First-principles data

[r²SCAN] Al₆CuNi₃ in Amm2 (remark: doubtful: the cell and its end members may not have kept one structure): alloy formation enthalpy from the I4/mmm parent compounds Ni₂Al₃ and Cu₂Al₃ = 5.068 meV atom⁻¹